{"compound": "Sc4AgZn (110) surface", "space_group": "No. 123", "system": "4.6 Å thin film", "method": "LDA", "calculated band gap [eV]": 0.00}
{"compound": "ZrSc7Si", "space_group": "No. 42", "method": "MS-B86bl", "calculated band gap [eV]": 0.00}
{"compound": "Nb2Ir3Co3", "space_group": "No. 38", "method": "PBEsol", "calculated band gap [eV]": 0.00}
{"compound": "La2Pd6Zn (0001) surface", "space_group": "No. 164", "system": "11.7 Å thin film", "method": "PBEsol", "calculated band gap [eV]": 0.00}